Computed values

compound; space group; theory; γ (with SOC) [mJ/(mol K²)]
cubic Sr3Ir4Ga4; I-43m, no. 217; PBEsol with the coupling to phonons, with spin-orbit coupling; 26.08